* Ti$_3$CoZn$_2$ (space group #123), substitutional Ni on the Co site, 1 in every 4 substituted: MS-PBEl (remark: doubtful: the cells may be in different spin or electronic states, so their differences needn't come from the stated change) D(E) averaged from about 0.4 eV below to about 0.4 eV above E$_F$ 0.634 states/eV per atom, total magnetic moment per cell 6.678 μ_B
* Pt$_5$Cu (space group #65), (010) face, 17.4 Å thick film: r2SCAN mean nearest-neighbour (NN) spacing 2.703 Å, slab thickness between the outermost nuclei 15.44 Å, shortest nearest-neighbor distance 2.684 Å